Q: What does r²SCAN give for monoclinic Ti3Ni2Si4 [No. 12]?
A: The Ni-site V_zz is 1.77 ×10²¹ V/m², the η_Q(Ni) is 0.97, the magnitude of e²qQ/h at the Ni site is 6.95 MHz and the highest Ni NQR frequency is 3.99 MHz.